Computed values

the gas-phase ion-pair formation e⁻ + SiF(NMe2) → SiF⁺ + NMe2⁻ + e⁻ was studied in B2GP-PLYP-D3(BJ)//ωB97X-D3(BJ) (remark: not checked against measurements), where its E_th (thermochemical, 0 K) equals 11.05 eV.
the gas-phase dissociative electron attachment e⁻ + GeF4(OMe2) → GeF4⁻ + Me2O was studied in ωB97M-V//ωB97X-D3(BJ) (remark: not checked against measurements), where its E_th (thermochemical, 0 K) equals -1.02 eV.
Within ωB97M-V//ωB97X-D3(BJ), the gas-phase ion-pair formation e⁻ + Zn(NEt2)2 → Zn(NEt2)⁻ + NEt2⁺ (rearranged) + e⁻ (remark: not checked against measurements) is found to have an E_th (thermochemical, 0 K) of 6.90 eV.
Within B2GP-PLYP-D3(BJ)//ωB97X-D3(BJ), the gas-phase ion-pair formation e⁻ + [LiF]2 → LiF⁺ + LiF⁻ + e⁻ (remark: not checked against measurements) is found to have an E_th (thermochemical, 0 K) of 13.26 eV.
the gas-phase dissociative electron attachment e⁻ + SnEtCl2 → SnCl2⁻ + C2H5 was studied in CCSD(T)//ωB97X-D3(BJ) (remark: not checked against measurements), where its E_th (thermochemical, 0 K) equals -0.73 eV.
the reaction CH2FCH=CH2(g) + e⁻ → CHFCHCH2⁻(g) + H(g) (parent molecule: 3-fluoropropene) was studied in CCSD(T)//ωB97X-D3(BJ) (remark: not checked against measurements), where its E_th (thermochemical, 0 K) equals 3.08 eV.
Mo(CO)⁻ formation through loss of neutral NO in DEA to gaseous Mo(CO)(NO) was studied in ωB97M-V//ωB97X-D3(BJ) (remark: not checked against measurements; a ground state's spin is unsure; spin-contaminated), where its E_th (thermochemical, 0 K) equals 1.68 eV.
Within B2GP-PLYP-D3(BJ)//ωB97X-D3(BJ), electron-impact ion-pair formation from gas-phase SiFClI giving SiFI⁺ and Cl⁻ (remark: not checked against measurements) is found to have an E_th (thermochemical, 0 K) of 8.67 eV.